Calculated properties

| Crystal | Space group | Case | Functional | Result |
|---|---|---|---|---|
| CaScAuTe3 | P21/m | (110) surface, 10.9 Å film | DFT-PBEsol | calculated energy band gap 0.68 eV |
| K2CsBr3 | I4/mmm | - | HSEsol | V/N 39.8 Å³ per atom |
| NiCoW2 (010) surface | C2/m | 8.3 Å film | DFT (LDA) | vacuum work function 3.98 eV |
| NbNiO4 | I4_1md | - | MACE-MPA-0 (machine-learned potential) | lowest zone-center optical phonon frequency (negative if imaginary) -78.74 cm^-1 |